Calculated properties

P substituting for Te (site 3 of 3) in a sheet of Sb4STe5 (1 in 10) was studied in DFT-LDA (remark: doubtful), where its M<sub>tot</sub> per cell equals 0.000 μB and its largest local magnetic moment (spin contribution) equals 0.000 μB.
Ti substituting for In in InPO4 (space group I41/amd) (1 in 8) was studied in r²SCAN+rVV10, where its M<sub>tot</sub> per cell equals 1 μB and its largest local magnetic moment (spin contribution) equals 0.844 μB.
Fe substituting for Ni in NiWO4 (space group P2/c) (1 in 4) was studied in GGA-PBEsol, where its M<sub>tot</sub> per cell equals 10 μB and its largest local magnetic moment (spin contribution) equals 3.727 μB.
Within DD-r²SCANH, a neutral vacancy on the K sublattice in potassium lithium antimonide (K<sub>2</sub>LiSb) (space group Cmcm, No. 63) (calculated in a cell of 32 atoms) (remark: doubtful) is found to have a M<sub>tot</sub> per cell of 1 μB.
Within BLYP, W incorporated on the Ta sublattice (site 2 of 2) in lanthanum lutetium tantalum oxide (LaLuTa<sub>2</sub>O<sub>8</sub>) (space group P2, No. 3) (1-in-4 replacement) is found to have a M<sub>tot</sub> per cell of 1 μB and a largest local magnetic moment (spin contribution) of 0.647 μB.
Ga incorporated on the Hg sublattice in Ag<sub>2</sub>HgS<sub>4</sub>Si (space group I-42m, No. 121) (1-in-4 replacement) was studied in r²SCAN+D3(BJ)-ATM (remark: doubtful), where its M<sub>tot</sub> per cell equals 0.185 μB and its largest local magnetic moment (spin contribution) equals 0.049 μB.
Within PBEsol+U, Zr incorporated on the Cu sublattice in delafossite CuGaO<sub>2</sub> (doped with 25% zirconium) (remark: doubtful: the moment doesn't fit the electron count, so bands are partly filled on this k-mesh) is found to have a M<sub>tot</sub> per cell of 1.12 μB and a largest local magnetic moment (spin contribution) of 0.511 μB.
Within DFT-LDA, In incorporated on the Pb sublattice in cesium sodium lead fluoride (CsNaPbF<sub>6</sub>) (space group P312, No. 149) (doped with 16.7% indium) is found to have a M<sub>tot</sub> per cell of 1 μB and a largest local magnetic moment (spin contribution) of 0.149 μB.